Simulation summary

When W diffusion along the Σ11 (113)[1-10] symmetric tilt grain boundary in fcc Ir is calculated with RPBE (remark: the same calculation in r2SCAN missed its lab check), the migration barrier of the pair of substitutional W and a vacancy on Ir sites (along [1-10]) is 1.38 eV and the migration barrier of the pair of substitutional W and a vacancy on Ir sites (along [33-2]) is 2.67 eV.